Computed values

Q: What does r2SCAN+rVV10 give for Mg₃Nb₆O₁₁ (101̄0) (P3̄m1) covered by GdVO₄ (100) (I4₁/amd)?
A: The interfacial work of separation is 1.62 J/m2, the minimum interfacial distance is 1.97 Å and the potential step due to the interface dipole is 0.579 eV.

Q: What does r2SCAN+rVV10 give for ZnGeN₂ (010) (Pna2₁) covered by Si (100) (Fd3̄m)?
A: The interfacial work of separation is 2.88 J/m2, the minimum interfacial distance is 1.78 Å and the potential step due to the interface dipole is 0.626 eV.

Task: estimate the r2SCAN+rVV10 result for P-3m1 ZrTe2(0001) on P63/mmc La(0001).
Answer: interfacial work of separation 1.80 J/m2, minimum interfacial distance 3.17 Å and ΔΦ (ZrTe₂ relative to La) 1.63 eV

Q: What does r2SCAN+rVV10 give for Cmcm SrSn(010) on Pm-3m NiAl(110)?
A: The interfacial work of separation is 1.24 J/m2, the minimum interfacial distance is 2.78 Å and the ΔΦ (SrSn relative to NiAl) is -2.77 eV.

Task: estimate the r2SCAN+rVV10 result for CuPd (110) in contact with Sc₂O₃ (110) (remark: this method failed a lab check: a work of adhesion's change between two substrates).
Answer: interfacial work of separation 1.24 J/m2, work of adhesion (limited to the metal's work of cohesion) 1.24 J/m2 and Young contact angle θ_Y 111 °

Q: What does r2SCAN+rVV10 give for Ca₃VN₃ (100) (Cmcm) covered by B₆O (011̄2) (R3̄m)?
A: The interfacial work of separation is 2.08 J/m2, the minimum interfacial distance is 1.51 Å and the potential step due to the interface dipole is 2.81 eV.

Task: estimate the r2SCAN+rVV10 result for Sb₂Te₂Se (0001) (R3̄m) covered by BiVO₄ (010) (Pbcn).
Answer: interfacial work of separation 0.322 J/m2, minimum interfacial distance 3.16 Å and potential step due to the interface dipole 0.338 eV

Q: What does r2SCAN+rVV10 give for Ru (0001) (P6₃/mmc) covered by Sb₂Te (0001) (P3̄m1)?
A: The interfacial work of separation is 2.11 J/m2, the minimum interfacial distance is 2.57 Å and the ΔΦ (Sb₂Te relative to Ru) is -1.15 eV.

Task: estimate the r2SCAN+rVV10 result for Cu₂ZnGeSe₄ (001) (I4̄2m) covered by YSi₂ (001) (I4₁/amd) (remark: this method failed a lab check: work of separation).
Answer: interfacial work of separation 1.31 J/m2

Task: estimate the r2SCAN+rVV10 result for Th (111) (Fm3̄m) covered by NbRu (101) (P4/mmm).
Answer: interfacial work of separation 3.13 J/m2, minimum interfacial distance 2.72 Å and ΔΦ (NbRu relative to Th) 0.903 eV

Q: What does r2SCAN+rVV10 give for Bi (011̄2) (R3̄m) covered by Hf₃Te₂ (001) (I4/mmm)?
A: The interfacial work of separation is 0.391 J/m2, the minimum interfacial distance is 3.60 Å and the ΔΦ (Hf₃Te₂ relative to Bi) is -0.0371 eV.

Task: estimate the r2SCAN+rVV10 result for PbSe (110) (Fm3̄m) covered by Pb (110) (Fm3̄m) (remark: this method failed a lab check: work of separation).
Answer: interfacial work of separation 0.593 J/m2

Task: estimate the r2SCAN+rVV10 result for Al₂O₃ (011̄2) (R3̄c) covered by Ga₂O₃ (101̄1) (R3̄c), coincidence cell 3.
Answer: interfacial work of separation 2.04 J/m2, minimum interfacial distance 1.82 Å and potential step due to the interface dipole 0.603 eV

Task: estimate the r2SCAN+rVV10 result for P63/mmc Ti(0001) on P-3m1 PtTe2(0001).
Answer: interfacial work of separation 2.28 J/m2, minimum interfacial distance 2.65 Å and ΔΦ (Ti relative to PtTe₂) 0.146 eV

Q: What does r2SCAN+rVV10 give for ZrSiO₄ (100) (I4₁/amd) covered by Ca₃SiO (110) (Pnma)?
A: The interfacial work of separation is 1.25 J/m2, the minimum interfacial distance is 2.31 Å and the potential step due to the interface dipole is -1.06 eV.

Task: estimate the r2SCAN+rVV10 result for MgF₂ (100) (P4₂/mnm) covered by KAs (001) (P2₁2₁2₁).
Answer: interfacial work of separation 0.289 J/m2, minimum interfacial distance 2.45 Å and potential step due to the interface dipole -1.36 eV